First-principles data

With RPBE, we obtain for a (001)-oriented surface of monoclinic PtNi3 (C2/c) (film 7.3 angstroms in thickness) (remark: doubtful: it includes the strain energy of another functional's geometry) an E_surf of 1.79 J m⁻².

Calculations on a (100)-oriented surface of tetragonal TaNbSe8 (P422) (film 5.9 angstroms in thickness) with r²SCAN (remark: doubtful: it includes the strain energy of another functional's geometry) yield an E_surf of 0.06 J m⁻².

Calculations on a (001)-oriented surface of galena (PbS) (Fm-3m) (film 11.8 angstroms in thickness) with PW91 (remark: doubtful: it includes the strain energy of another functional's geometry) yield an E_surf of 0.14 J m⁻².

Calculations on a (100)-oriented surface of VO2(B) (film 5.7 angstroms in thickness) with PBEsol (remark: doubtful: it includes the strain energy of another functional's geometry) yield an E_surf of 0.53 J m⁻².

With r2SCAN+D3(BJ)-ATM, we obtain for a (010)-oriented surface of monoclinic Nb2AsP (Pc) (film 19.1 angstroms in thickness) an E_surf of 2.23 J m⁻².

With PBEsol, we obtain for a (110)-oriented surface of tetragonal RhNiAl2 (P4/mmm) (film 8.3 angstroms in thickness) an E_surf of 1.84 J m⁻².

With r²SCAN, we obtain for the (11-20) surface of Mg2Sb3 (P-3m1) (7.2 Å film) (remark: doubtful: it includes the strain energy of another functional's geometry) an E_surf of 0.39 J m⁻².

Calculations on a (110)-oriented surface of orthorhombic YbH2 (Pnma) (film 8.9 angstroms in thickness) with r²SCAN (remark: doubtful: it includes the strain energy of another functional's geometry) yield an E_surf of 1.00 J m⁻².

With PBE, we obtain for a (010)-oriented surface of rhombohedral Pb5SSe2Te2 (R3m) (film 4.4 angstroms in thickness) (remark: doubtful: it includes the strain energy of another functional's geometry) an E_surf of 0.17 J m⁻².

With PBE, we obtain for the (100) surface of CoFe (Cmmm) (7.1 Å film) an E_surf of 2.54 J m⁻².

With PBEsol, we obtain for a (100)-oriented surface of rutile SnO2 (film 7.2 angstroms in thickness) an E_surf of 1.30 J m⁻².

Calculations on a (100)-oriented surface of tetragonal YSc2InN4 (I-4m2) (film 11.6 angstroms in thickness) with revTPSS (remark: doubtful: it includes the strain energy of another functional's geometry) yield an E_surf of 1.05 J m⁻².